DFT results

rock salt TiC (No. 225), under uniaxial strain of +1% in the [111] direction / HSE / calculated band gap E_g 0.00 eV